A pair made of a magnesium substitutional on silicon and a lithium interstitial in α-quartz SiO₂ (net spin 2 μB at charge +1 and 1 μB at charge 0) was studied in DFT (r2SCAN) (remark: the spin is unsure; such energies were too low in their lab check), where its vertical photoluminescence energy for electron capture at charge +1 equals 5.60 eV and its vertical photoionisation energy for hole release from charge state +1 equals 1.01 eV.
S on O's site next to a vacancy of O in monoclinic HfO2 [P21/c] (on the O site with 3 Hf neighbours at a mean 2.08 Å and the O site with 3 Hf neighbours at a mean 2.08 Å, net spin 0 μB at charge +2 and 1 μB at charge +1, in a metastable form at charge +1) was studied in DFT (r2SCAN) (remark: it has rearranged away from the named sites; such energies were too low in their lab check), where its vertical photoluminescence energy for electron capture at charge +2 equals 0.16 eV and its E_abs for electron photoemission to the conduction band from q = +1 (vertical) equals 2.15 eV.